DFT results

Within SevenNet-0 (machine-learned potential), CoNi7Ge4Si4 [Pm] (+1% biaxial strain in the (010) plane) is found to have a strain energy of 0.426 meV atom⁻¹ and a mean in-plane stress σ_∥ (positive = tensile) of 0.521 GPa.
Within MACE-MPA-0 (machine-learned potential), SnSi [Pmma] ((010) in-plane biaxial strain of -1%) is found to have a strain energy of 1.291 meV atom⁻¹ and a mean in-plane stress σ_∥ (positive = tensile) of -0.783 GPa.
In3GaTeSe3 [P3m1] (-1.2% uniaxial strain along [1-100]) was studied in PBE+D3(BJ), where its strain energy equals 0.704 meV atom⁻¹ and its applied uniaxial stress (σ > 0 for tension) equals -0.630 GPa.
MoVTaO8 [Cm] (-2% axial strain in the [001] direction) was studied in PET-OMat-S (machine-learned potential), where its strain energy equals 2.036 meV atom⁻¹ and its applied uniaxial stress (σ > 0 for tension) equals -2.426 GPa.